Calculated properties

GGA-PBEsol predicts that the (010) surface of Hf2NiSi2 in C2/m (5.8 Å film) has a near-Fermi-level density of states (DOS, window half-width ≈ 0.2 eV) of 0.847 states/eV per atom.
GGA-PBEsol gives Mn substituting for In in alpha′-Ag3In in Pm-3m (1 in 8) a near-Fermi-level density of states (DOS, window half-width ≈ 0.4 eV) of 0.320 states/eV per atom, a spin polarisation in the vicinity of the Fermi level of -6.94 %, a M$_{tot}$ per cell of 4.199 μB and a largest on-site spin moment of 4.152 μB.
CAM-B3LYP gives a neutral Se-on-Sb antisite defect in beta-KP$_{2}$SbSe$_{6}$ in P2$_{1}$ (periodic cell with 40 atoms) (remark: doubtful) a calculated largest eigenvalue gap in the neighborhood of the Fermi level of 3.615 eV.
MACE-MPA-0 (machine-learned potential) predicts that intermetallic Fe$_{3}$Al$_{2}$ in Fdd2 has a formation energy from the elements of -0.19 eV/atom.
HSE06 hybrid DFT gives barium selenide (Ba$_{2}$Se$_{3}$) in I4$_{1}$md a mean atomic volume of 32.5 Å³ per atom.
HSE06 hybrid DFT gives Al-site Tl in calcium gold aluminum germanide (Ca$_{3}$AuAl$_{3}$Ge$_{2}$) in P31m (sublattice concentration 1/9) a near-Fermi-level density of states (DOS, window half-width ≈ 0.4 eV) of 0.141 states/eV per atom.
r2SCAN meta-GGA gives the (001) surface of ZrCoGe in P4/nmm (6.4 Å film) a work function φ of 2.84 eV.
GGA-PBEsol predicts that Zr2IrP in P21/m has a near-Fermi-level density of states (DOS, window half-width ≈ 0.2 eV) of 0.731 states/eV per atom, a G$_{Hill}$ of 74.04 GPa, a Hill-averaged Young's modulus of 194.7 GPa, an isotropic Poisson ratio (VRH) of 0.315, an aggregate compressional wave velocity V$_{P}$ of 5.362 km/s and an aggregate shear-wave velocity V$_{S}$ of 2.787 km/s.
HSE06+D3(BJ) gives HfTiSe$_{3}$Te in Pm a near-Fermi-level density of states (DOS, window half-width ≈ 0.2 eV) of 0.073 states/eV per atom.
r²SCAN+D3(BJ)-ATM+SOC predicts that Ti-site Zr in titanium molybdenum antimonide (Ti$_{2}$MoSb) in P4/mmm (sublattice concentration 1/16) has a near-Fermi-level density of states (DOS, window half-width ≈ 0.4 eV) of 0.651 states/eV per atom.
GGA-PBEsol predicts that Nb-site Zr (next to 4 Nb and 12 V) in intermetallic Nb$_{3}$V$_{8}$Mo in P3m1 (sublattice concentration 1/9) has a substitutional energy of 0.32 eV.
r2SCAN meta-GGA predicts that F substituting for N (site 1 of 3) in Ti4CrC2N3 in R3m (1 in 12) has a near-Fermi-level density of states (DOS, window half-width ≈ 0.4 eV) of 0.304 states/eV per atom, a spin polarisation in the vicinity of the Fermi level of -11.65 % and a largest on-site spin moment of 2.436 μB.
PET-MAD-S 1.6 (machine-learned potential) gives a neutral Ru-on-Hf antisite (13-fold site) in Hf6RuIn2 in P-62m (27-atom cell, from the pure elements) an E$_{f}$ of 0.75 eV.
OFR2 predicts that niobium cobalt telluride (NbCoTe$_{2}$) in Cmce (remark: doubtful: it includes the strain energy of another functional's geometry) has a formation energy from the elements of -0.40 eV/atom.
HSE06 hybrid DFT predicts that zirconium tantalum tungsten carbide (ZrTa$_{2}$WC$_{4}$) in I-4m2 has a near-Fermi-level density of states (DOS, window half-width ≈ 0.2 eV) of 0.287 states/eV per atom.
HSE06 hybrid DFT gives the neutral Te vacancy (next to 3 Hf) in a sheet of hafnium niobium telluride (Hf$_{2}$NbTe$_{6}$) (periodic cell with 27 atoms) a near-Fermi-level density of states (DOS, window half-width ≈ 0.4 eV) of 0.225 states/eV per atom.